First-principles data

Compound	Symmetry	Functional	Magnetic moment [μB per atom]
TiNb2C2	Fddd, no. 70	r2SCAN	0.00
SrAlSiN3	P21, no. 4	HSE06+D3	0.00